Calculated properties

r2SCAN+rVV10 run on bare W(110), HfCl4 adsorbed on a full inhibitor layer of trichloro(propyl)silane (bound by Si(nPr)Cl3 → SiC3H7* + 3 Cl*; 1.3 per nm²), less one molecule per cell,, 1.48 nm² cell finished: shortest adsorbate–surface Cl–W distance (Cl of the adsorbate, W of the surface) = 2.52 Å, shortest adsorbate–surface Hf–W distance (Hf of the adsorbate, W of the surface) = 2.68 Å, height of the precursor Hf atom above the topmost heavy atom of the undisturbed layer = -1.8 Å, net QTAIM (Bader) charge of the adsorbed species = -0.70 e